Simulation summary

## ordered Cd$_{0.25}$Mg$_{0.75}$Se (Pmm2)
r2SCAN results
median energy of the optical transitions: 6.380 eV

## cubic lead hafnate
r²SCAN+rVV10 results
median energy of the optical transitions: 6.520 eV

## Mg$_{2}$ZrTiO$_{6}$ (R3), (11-20)-plane biaxial strain: +3%
PBEsol results
median energy of the optical transitions: 6.889 eV
energy relative to the unstrained cell: 16.02 meV/atom
mean in-plane stress, positive in tension: 7.835 GPa

## RbNaPo (P4/nmm)
HSE06+BSE results
median energy of the optical transitions: 3.672 eV

## ordered HgSe$_{0.75}$S$_{0.25}$ (Cm)
HSE06+D3(BJ) results
median energy of the optical transitions: 5.082 eV

## sodium hydrogen selenide (NaHSe) (C2/m)
M06-HF results
median energy of the optical transitions: 12.69 eV

## CaLa$_{2}$TiO$_{6}$ (R-3)
PBEsol results
median energy of the optical transitions: 7.410 eV

## bismuth trifluoride (BiF$_{3}$) (P6$_{3}$/mmc)
LDA results
median energy of the optical transitions: 7.378 eV

## akimotoite (magnesium metasilicate) (R-3), +3% (11-20) biaxial strain, out-of-plane dimension fixed
r2SCAN results
median energy of the optical transitions: 13.62 eV
energy relative to the unstrained cell: 21.96 meV/atom
mean in-plane stress, positive in tension: 12.97 GPa

## molybdenum trioxide-II (P2$_{1}$/m), +3% shear deformation between [100] and [010]
r²SCAN+rVV10 results
median energy of the optical transitions: 5.894 eV
energy relative to the unstrained cell: 2.478 meV/atom
shear stress: 2.142 GPa

## BaSrAgBi (F-43m)
r2SCAN results
median energy of the optical transitions: 0.983 eV

## SiSSe (P2$_{1}$/c), -1% [001] uniaxial strain
rev-vdW-DF2 results
median energy of the optical transitions: 5.925 eV
energy relative to the unstrained cell: 0.422 meV/atom
uniaxial stress, positive in tension: -0.498 GPa